Computed values

## (111)-oriented copper with 6.1 × 10¹⁴ hydrogen atoms/cm² added to its bare surface, recoil ejection of Cu from the surface, kick along the outward normal to the Cu atom, which has 9 Cu-Cu and 2 Cu-H bonds to the surface and lies 0.94 Å below the highest atom, 0.66 nm² cell at 0 K
r²SCAN molecular dynamics results
remark: not checked against measurements
outward kinetic energy left to the CuH once it has escaped (estimated after a recoil of 5.279 eV): 0.08 eV
outward kinetic energy left to the CuH once it has escaped (estimated after a recoil of 5.569 eV): 0.32 eV
outward kinetic energy left to the CuH once it has escaped (estimated after a recoil of 5.875 eV): 0.52 eV
outward kinetic energy left to the CuH once it has escaped (estimated after a recoil of 7.367 eV): 1.92 eV